Σ37 (610)[001] symmetric tilt grain boundary in CsCl-type RuAl by LDA + Landauer transport (remark: the same calculation in r2SCAN missed its lab check on pure metals' clean boundaries; its magnetic state is unsure) → AR 0.579 fΩ m², mean probability of electron backscattering at the interface 42.7 %, Landauer conductance per unit cross-sectional area 0.7375 ×10¹⁵ S/m²
the Σ99 (7 7 10)[1-10] symmetric tilt grain boundary in bcc Mo by LAK + Landauer transport (remark: the same calculation in r2SCAN missed its lab check) → AR 0.782 fΩ m², mean probability of electron backscattering at the interface 47.5 %, Landauer conductance per unit cross-sectional area 0.6075 ×10¹⁵ S/m²
(0 1 -1)/(1 5 -6) asymmetric tilt boundary of fcc rhodium with a 8.9° rotation around the common [111] axis by r2SCAN + Landauer transport (remark: this method missed its lab check; a lower structure may exist) → AR 0.173 fΩ m², average reflection probability R for electrons incident from the (0 1 -1) grain 28.2 %, average reflection probability R for electrons incident from the (1 5 -6) grain 29.2 %, Landauer conductance per unit cross-sectional area 1.655 ×10¹⁵ S/m²
asymmetric 48° grain boundary in hexagonal close-packed ruthenium with boundary planes (-1 1 0 2)/(-1 1 0 0) by LAK + Landauer transport (remark: the same calculation in r2SCAN missed its lab check; may not be converged) → AR 0.570 fΩ m², average reflection probability R for electrons incident from the (-1 1 0 2) grain 52.3 %, average reflection probability R for electrons incident from the (-1 1 0 0) grain 41.9 %, Landauer conductance per unit cross-sectional area 0.8260 ×10¹⁵ S/m²